Compound & Space group & System & Functional & Remark & Result & expt. \\
\hline
CdCl2-type CoCl$_{2}$ & - & sheet, 3 layers & LDA+U & - & largest spin moment on one atom 2.539 μB & - \\
ordered Sn$_{0.125}$Si$_{0.875}$ & R3 & neutral point defect V$_\text{Sn}$, 32-atom cell & LDA & doubtful & net spin moment of the cell 0.000 μB & - \\
damiaoite (PtIn$_{2}$) & - & (111) slab, 14.9 Å film & PBEsol & - & surface energy 1.0 J/m² & - \\
In2SbAs & P-4m2 & - & PBE & - & energy of formation -0.2 eV per atom & - \\
ZrVTe3S5 & P1 & - & PBEsol & - & density of states within about 0.4 eV of the Fermi level 0.356 states/eV per atom & - \\
MnSiSb$_{2}$ & P3m1 & (11$\bar{2}$0) slab, 4.0 Å film & LDA & doubtful: it includes the strain energy of another functional's geometry & surface energy 0.6 J/m² & - \\
CaAgGaSb$_{2}$ & P3m1 & (11$\bar{2}$0) slab, 4.5 Å film & PBEsol & - & calculated smallest direct gap 1.192 eV & - \\
TaP$_{2}$ & C2/m & (100) slab, 7.7 Å film & LDA & doubtful: it includes the strain energy of another functional's geometry & surface energy 2.8 J/m² & - \\
GaP & I-4m2 & Sn substituting for Ga, under +2.4% of biaxial strain in the (001) plane, 12.5% Sn & PBEsol & - & lattice constant a 3.936 Å; lattice constant c 5.397 Å; mean distance from the doped site to its 4 nearest neighbours 2.521 Å; change in volume per atom 1.499 % & - \\
matlockite-type BaFCl & P4/nmm & - & PBE0@PBE & - & calculated band gap 7.6 eV & - \\
Ga$_{3}$SbS$_{4}$ & I4/mmm & point defect Mn$_\text{Sb}$, 1 in 4 & PBEsol & - & density of states within about 0.4 eV of the Fermi level 0.409 states/eV per atom; spin polarisation near the Fermi level -3.51 %; net spin moment of the cell 3.458 μB; largest spin moment on one atom 3.676 μB & - \\
ordered In$_{0.5}$Al$_{0.5}$As$_{0.5}$Sb$_{0.5}$ & P3m1 & - & PET-MAD-S 1.6 (machine-learned potential) & - & volume 29 Å³ per atom & - \\
GaAl2N3 & P3m1 & neutral Al vacancy (site 1 of 2), 24-atom cell, from the pure elements & r2SCAN & doubtful: it includes the strain energy of another functional's geometry & defect formation energy 9.1 eV & - \\
ZrMoSe$_{2}$Te$_{2}$ & Pm & sheet, 1 layer & r²SCAN+rVV10 & - & mean distance to the nearest neighbour 2.664 Å; height between the outermost atoms 4.052 Å; lattice constant a 3.228 Å; lattice constant b 6.465 Å & - \\
fluorite-type Al$_{2}$Cu & - & (110) slab, 4.1 Å film & PBE & - & surface energy 1.2 J/m² & - \\
FeCoO$_{2}$ & P4/mmm & - & MACE-MPA-0 (machine-learned potential) & not the ground state; without LO-TO splitting & top optical phonon 392 cm⁻¹ & - \\
CsRbSBr$_{3}$I$_{3}$ & R3m & - & r2SCAN & - & calculated band gap 1.0 eV & - \\
orthorhombic PdGe & - & (010) slab, 5.3 Å film & r2SCAN & - & mean distance to the nearest neighbour 2.468 Å; distance between the film's outermost nuclei 3.344 Å; shortest distance between two atoms 2.466 Å & - \\
AgTeSe2 & I4/mmm & - & r2SCAN & - & volume 23 Å³ per atom & - \\
ZrTiN & Pmn2$_{1}$ & - & LDA & without LO-TO splitting & top optical phonon 605 cm⁻¹ & - \\
TaSnS$_{4}$ & P2/m & neutral point defect V$_\text{S}$ (next to 2 Sn and 1 Ta), 24-atom cell, from the pure elements & r2SCAN & doubtful: it includes the strain energy of another functional's geometry & defect formation energy 1.2 eV & - \\
TiAlO3 & R-3 & (11-20)-oriented surface, 7.4 Å slab & PBE & - & work function 3.6 eV & - \\
Fe & Fm$\bar{3}$m & (111) slab, 11.8 Å film & PBE & doubtful & surface energy 2.7 J/m² & Fe (phase not stated): mean surface energy 1.95 J/m² (crystal-vapour) \\
TaNbO$_{5}$ & P2/m & - & PBEsol & - & energy of formation -2.7 eV per atom & - \\